formula	space group	theory	remark	electron effective mass m* [mₑ]
WMo3S8	P-6m2	GFN1-xTB (tight binding)	doubtful: it relaxed to a cell whose proportions differ from the given one's by over 8%	0.90